DFT results

free-standing (101) slab of nonpolar orthorhombic (Pbcn) HfO2 with 8 cation layers, Miller indices referred to a 4.9 × 5.7 × 5.2 Å cell, 2 H2O adsorbed per 41 Å² surface cell on each side; PBEsol on r²SCAN+rVV10 geometries (remark: not checked against measurements); relative energy ΔE taking the bulk m-phase (P21/c) and isolated H2O at 0 K as zero: 224.5 meV per cation; ΔE_bulk of the parent phase relative to the m-phase (P21/c): 133.1 meV per cation
clean (110) surface of tungsten, N atom (bonded to 2 H and C, and to W of the surface) of intact adsorbed BuNH2, 0.88 nm⁻² coverage; r²SCAN ΔSCF on r²SCAN+rVV10 geometries (remark: not checked against measurements); core-level N 1s binding-energy shift (relative to N bonded to 2 H and C in gaseous BuNH2, after adding the adsorbate-free surface's work function): 0.17 eV; initial-state part of the N 1s shift (relative to N bonded to 2 H and C in gaseous BuNH2, after adding the adsorbate-free surface's work function): 3.16 eV; final-state (screening) part of the N 1s shift (relative to N bonded to 2 H and C in gaseous BuNH2, after adding the adsorbate-free surface's work function): -2.99 eV
sinoite (disilicon dinitride oxide), Co_i migration, path: the lowest for long-range travel along one line, charge 0; GGA-PBEsol (remark: a rival form or path lies close; not checked against measurements); migration volume ΔVm = ∂Em/∂P: -0.4 Å^3
amorphous Ga-Zn-O with Ga:Zn = 2:1, O atom (bonded to 2 Ga; 3.42 Å from the defect) at an O vacancy with one H 2.2 Å away (charge -1; as H on metal; the missing O was bonded to 2 Ga and 1 Zn; the metals nearest to the vacant site are Ga at 1.2 Å, Zn at 1.9 Å, Ga at 2.4 Å, Ga at 2.7 Å and Zn at 3.1 Å); LAK on r²SCAN geometries (remark: such values missed their lab check; a learned potential made the glass; metals trap two of the electrons); ¹⁷O quadrupolar coupling constant C_Q: 4.44 MHz
5-atom copper nucleus on the clean α-MoO3(010) surface, most stable configuration found, no reaction with the surface; GGA-PBEsol (remark: the same calculation in r2SCAN+rVV10 missed its lab check; an atom lies within the surface; includes a change of depth between the clusters); E_3 + E_2 − EN (adsorbed clusters, N the total number of atoms): -0.07 eV
reaction Si2H6* → 2 SiH3* on Rh(211) precovered with 1.7 hfac per nm², 1.78 nm² cell, hfac: hexafluoroacetylacetonate; harmonic transition-state theory on r²SCAN+rVV10//rev-vdW-DF2 (remark: the same calculation in rev-vdW-DF2 missed its lab check on clean surfaces' barriers; an adsorbed state may be short-lived; only a state on top of the layer, and a chemisorbed one may have been missed; it may split as it lands; the layer has a lower arrangement that the search missed; the layer rearranges into a higher form than its reference, and a lower one may exist; the search may have missed a lower arrangement of the layer; the path may rise further; only an estimate, as no saddle converged; the slab's lower magnetic state isn't used); log10 of the forward rate coefficient in s⁻¹ at 200 °C: 11.3; log10 of the forward rate coefficient in s⁻¹ at 300 °C: 11.4; log10 of the forward rate coefficient in s⁻¹ at 400 °C: 11.5
amorphous Al2O3 layer between (110)-oriented molybdenum electrodes with an additional 6.2 oxygen atoms per square nanometre, Mo atom (bonded to 3 O at 2.18 to 2.40 Å and 7 Mo at 2.63 to 3.29 Å; 3.1 Å from the defect's centre; in the electrode's outer plane) at La on Mo's site (0.6 Å outside the electrode's outer plane) in a stack; PBEsol ΔSCF on r²SCAN geometries (remark: atoms' shifts narrowly missed their lab check; one small model of the interface; the stack has a lower, rebuilt form); ΔBE (Mo 3d, same atom, with defect minus without): -0.16 eV; contribution of initial-state effects to the molybdenum 3d XPS shift compared with the same atom without the defect: -0.15 eV; screening part of the defect-induced Mo 3d core-level shift (same atom, with vs. without the defect): -0.01 eV
ordered Hf0.5Zr0.5O2 (Pc), N–Y defect pair (N_O–Y_Hf), polar orthorhombic phase, Hf and Zr in alternate (001) planes, charge +3, spin 1/2, on the O site with 2 Hf and 1 Zr at a mean 2.11 Å, about C1 symmetry, nucleus: O with 2 Zr at 2.02 to 2.20 Å and 1 Hf at 2.13 Å, 3.25 Å from the atom with the most spin; r²SCAN on HSE06 geometries (remark: in a test radical the isotropic part was over 25% off the all-electron value); isotropic ¹⁷O hyperfine constant A_iso: -3.44 MHz; electron–nuclear dipolar coupling constant T for ¹⁷O (A∥ = A_iso + 2T): -1.88 MHz
one H trapped in an O vacancy in amorphous SnO2; HSE06 (relaxed in HSE06) (remark: a learned potential made the glass; not checked against measurements; the RPA puts such levels lower in energy; some of its traps are shallow in r2SCAN, and may ionise in a larger cell; at some sites another trap is over 1 eV lower); site-to-site standard deviation of the +1/-1 thermodynamic transition level: 0.45 eV; σ[ε(+1/-1)] over sites, any downhill hops included for each charge state: 0.50 eV
bulk AlN (P63mc) in which carbon occupies 2.78% of the aluminum positions (impurity density 1.3×10²¹ cm⁻³), neutral dopant array, unrelaxed cell (undoped r2SCAN lattice), site symmetry m, SOC off; TASK on r²SCAN geometries (remark: not checked against measurements); energy shift upon doping of the lowest majority-spin level of the split conduction band minimum: -0.384 eV; majority-spin spectral weight of the lowest CBM sublevel: 62 %; shift of the second-lowest majority-spin component of the split CBM relative to the undoped CBM: 0.538 eV; spectral weight of the second-lowest level into which the conduction band edge splits, majority spin: 33 %
decomposition of Si3H8* to SiH3SiHSiH3* + H* over silicon-terminated NbSi2(10-12) with preadsorbed chlorine (9.1 atoms/nm²), A = 1.53 nm²; rev-vdW-DF2 (remark: the layer has a lower arrangement that the search missed; the barrier may be too high, as the path starts above the reactants' lowest state; the surface itself rearranges; the layer rearranges into a higher form than its reference, and a lower one may exist; the search may have missed a lower arrangement of the layer; may include a further rebuilding of the surface); Si-H bond length in the transition state (breaking bond): 1.93 Å; absolute value of the transition-state imaginary frequency, frozen slab: 905 cm^-1; net Bader charge on the adsorbate in the activated complex: -0.26 e; zero-point energy contribution to the forward activation barrier: -0.06 eV
NH3* + Cl* → NH2* + HCl* on Ir(111) (7.8 Cl/nm² precoverage), A = 1.03 nm²; r²SCAN+rVV10//rev-vdW-DF2 (remark: the same calculation in rev-vdW-DF2 missed its lab check on clean surfaces' barriers; the layer rearranges into a higher form than its reference, and a lower one may exist; the barrier may be too high, as the path starts above the reactants' lowest state; the search may have missed a lower arrangement of the layer); activation energy relative to the separately adsorbed reactants: 1.98 eV; reverse reaction barrier with respect to separately adsorbed products: 0.40 eV